First-principles data

compound; symmetry; method; ΔHf [eV atom⁻¹]
Mn4SiB4; #71; DFT-r2SCAN; -0.34
Ba4Nb6O19; #197; DFT-HSE06; -2.94